{"formula": "initially clean amorphous InGaZnO4 with 6.9 adsorbed H atoms per nm²", "case": "1.16 nm² slab cell", "xc": "r2SCAN+rVV10", "remark": "a rebuilt layer, which a real surface needn't reach; from a provisional projection; one patch of a glass that a learned potential made", "initial-state average ICOHP of the back bonds to O left unbroken, for surface Zn that gains 1 added H neighbors [eV]": -2.02, "post-modification mean ICOHP of surviving back bonds to O at surface Zn bonded to 1 added H [eV]": -1.75}
{"formula": "restructured amorphous SiO2 bearing OH groups, of which 2.8 per nm² have been replaced with fluorine", "case": "1.45 nm² slab cell", "xc": "r2SCAN+rVV10", "remark": "from a provisional projection; one patch of a glass that a learned potential made", "initial-state average ICOHP of the back bonds to O left unbroken, for surface Si that gains 1 added F neighbors [eV]": -8.85, "post-modification mean ICOHP of surviving back bonds to O at surface Si bonded to 1 added F [eV]": -9.02}
{"formula": "initially bare anatase TiO2(101), after replacing 3.4 O per nm² by S", "case": "1.16 nm² slab cell", "xc": "r2SCAN+rVV10", "remark": "from a provisional projection", "initial-state average ICOHP of the back bonds to O left unbroken, for surface Ti that gains 1 added S neighbors [eV]": -4.08, "post-modification mean ICOHP of surviving back bonds to O at surface Ti bonded to 1 added S [eV]": -4.22}
{"formula": "aminated monoclinic HfO2(001) (3.8 bridging NH2/nm², 3.8 bridging OH/nm²) after adsorption of 5.7 HF/nm²", "case": "1.05 nm² slab cell", "xc": "r2SCAN+rVV10", "remark": "a rebuilt layer, which a real surface needn't reach; from a provisional projection; the starting surface has a lower form", "initial-state average ICOHP of the back bonds to O left unbroken, for surface Hf that gains 1 added F neighbors [eV]": -4.40, "post-modification mean ICOHP of surviving back bonds to O at surface Hf bonded to 1 added F [eV]": -4.56}